Simulation summary

According to SevenNet-l3i5 (machine-learned potential), the silver scandium aluminum selenide AgSc4AlSe8 (P-42m, No. 111) (-1.2% uniaxial strain along [100]) has a strain-induced change in total energy of 0.219 meV atom⁻¹ and an axial stress under uniaxial loading (tensile positive) of -0.181 GPa.
According to r2SCAN meta-GGA, KLaZrSnO6 (I-4, No. 82) (-2% biaxial strain in the (110) plane) has a strain-induced change in total energy of 13.05 meV atom⁻¹ and a mean biaxial stress (tension positive) of -7.652 GPa.
At the r2SCAN meta-GGA level, Ba2UP2O10 (C2/m, No. 12) (+1.5% biaxial strain in the (100) plane) shows a strain-induced change in total energy of 1.853 meV atom⁻¹ and a mean biaxial stress (tension positive) of 1.243 GPa.
According to DFT (PBEsol), the chromium cobalt sulfide CrCo3S4 (P-43m, No. 215) (+1% biaxial strain in the (001) plane) has a strain-induced change in total energy of 1.467 meV atom⁻¹ and a mean biaxial stress (tension positive) of 1.556 GPa.
According to rev-vdW-DF2, the niobium tin rhenium selenide Nb2SnReSe8 (Cm, No. 8) (+1.5% uniaxial strain along [010]) has a strain-induced change in total energy of 1.341 meV atom⁻¹ and an axial stress under uniaxial loading (tensile positive) of 1.457 GPa.
According to PET-OMAD-S (machine-learned potential), the barium tungsten oxide Ba2WO5 (Pnma, No. 62) (+1.5% biaxial strain in the (001) plane, other dimensions held) has a strain-induced change in total energy of 3.818 meV atom⁻¹ and a mean biaxial stress (tension positive) of 2.581 GPa.
According to EAM (force field), TiPt2Al5 intermetallic (I4/mmm, No. 139) (-1.2% uniaxial strain along [100]) has a strain-induced change in total energy of 0.606 meV atom⁻¹ and an axial stress under uniaxial loading (tensile positive) of -1.003 GPa.
According to PET-OMat-S+D3(BJ) (machine-learned potential), RuAl2 intermetallic (Fddd, No. 70) (+3.6% uniaxial strain along [010]) has a strain-induced change in total energy of 13.98 meV atom⁻¹ and an axial stress under uniaxial loading (tensile positive) of 8.767 GPa.
At the PET-OMat-S (machine-learned potential) level, Pt2CoPdNi4Si4 (Amm2) (-0.5% biaxial strain in the (001) plane) shows a strain-induced change in total energy of 0.570 meV atom⁻¹ and a mean biaxial stress (tension positive) of -1.469 GPa.
At the GFN1-xTB (tight binding) level, In4Ga2AlP7 (R3m) (+1% uniaxial strain along [1-100]) shows a strain-induced change in total energy of 0.589 meV atom⁻¹ and an axial stress under uniaxial loading (tensile positive) of 0.799 GPa.
At the r2SCAN meta-GGA level, a sheet of B2NSb (+0.75% biaxial strain in its plane) shows a strain-induced change in total energy of 1.171 meV atom⁻¹ and an average in-plane stress (tensile positive) of 0.801 N/m.
According to r2SCAN meta-GGA, the iron cobalt silicide Fe3CoSi4 (R3, No. 146) (+3.6% biaxial strain in the (0001) plane) (remark: doubtful) has a strain-induced change in total energy of 35.65 meV atom⁻¹ and a mean biaxial stress (tension positive) of 13.61 GPa.
At the PET-OMat-S (machine-learned potential) level, MgY2 intermetallic (I4/mmm, No. 139) (+2.25% biaxial strain in the (100) plane, other dimensions held) shows a strain-induced change in total energy of 7.116 meV atom⁻¹ and a mean biaxial stress (tension positive) of 1.652 GPa.
At the PBEsol+D3(BJ) level, KAlSe2 (I4/mcm) (+2.4% biaxial strain in the (001) plane) shows a strain-induced change in total energy of 4.856 meV atom⁻¹ and a mean biaxial stress (tension positive) of 1.496 GPa.
According to rVV10, CH3SiNO (Pnma, No. 62) (-1% biaxial strain in the (001) plane) has a strain-induced change in total energy of 0.118 meV atom⁻¹ and a mean biaxial stress (tension positive) of -0.192 GPa.
According to r2SCAN meta-GGA, the lanthanum silver sulfide La5AgS8 (I-4, No. 82) (+1.6% biaxial strain in the (100) plane) has a strain-induced change in total energy of 3.918 meV atom⁻¹ and a mean biaxial stress (tension positive) of 1.671 GPa.